First-principles data

We ran r²SCAN on an In atom (bonded to 5 O; 3.95 Å from the defect) at an O vacancy holding one H (charge +1; as H on metal; the missing O was bonded to 3 In and 1 Zn; nearest metals Zn at 2.0 Å, In at 2.1 Å, In at 2.2 Å, In at 2.8 Å and In at 3.5 Å) in amorphous In-Zn oxide (In:Zn = 2:1) (remark: not checked against measurements; a learned potential made the glass; without the cell's charged background, about 0.2 eV higher per unit of positive charge; with the core hole its sign may differ) and found that its ΔEB(In 1s, initial state) with respect to the pristine-film In average is -0.29 eV and its initial-state In 1s core-level binding energy shift relative to the same atom in the defect-free structure is -0.03 eV.

We ran B3LYP-D4/C-PCM with 12 explicit outer waters on aqueous-phase [TaO(C6H8N3O2)(OH)2] (octahedral, singlet, ligand bound by 1 amine N, 1 carboxyl O and 1 ring N, protonated at ring N; ligand, in any protonation state: L-histidinate) and found that its mean coordination bond length ⟨Ta–O(carboxyl)⟩ is 2.098 Å, its average distance from tantalum to the coordinated amino nitrogen is 2.275 Å, its avg. d(Ta–N_ring) is 2.423 Å, its mean Ta–oxo bond distance is 1.781 Å, its average Ta–O(hydroxide) bond length is 1.954 Å and its number of H-bonds donated to outer-shell waters is 2.

We ran DD-RSH-CAM on tin incorporated on the silicon sublattice in ZrSiO4 (I4_1/amd) (remark: this charge state isn't settled) and found that its nearest-neighbor Sn-O distance (charge state +4) is 1.88 Å, its magnitude of the Sn displacement from its lattice site for defect charge +4 is 1.77 Å, its nearest-neighbor Sn-O distance (charge state 0) is 1.88 Å, its magnitude of the Sn displacement from its lattice site for defect charge 0 is 0.00 Å, its nearest-neighbor Sn-O distance (charge state -2) is 2.04 Å and its magnitude of the Sn displacement from its lattice site for defect charge -2 is 0.59 Å.

When an O atom (bonded to 3 In and 1 Zn; 2.92 Å from the defect) at interstitial H (charge +1; as a hydroxyl; nearest metals Zn at 2.3 Å, Zn at 2.5 Å, In at 2.8 Å, In at 2.8 Å and In at 3.0 Å) in amorphous indium zinc oxide with an atomic In:Zn ratio of 1:3 is calculated with r²SCAN (remark: such values missed their lab check; a learned potential made the glass; includes a lasting rearrangement of the glass), the C_Q (e²qQ/h) of ¹⁷O is -3.16 MHz and the EFG asymmetry parameter η is 0.68.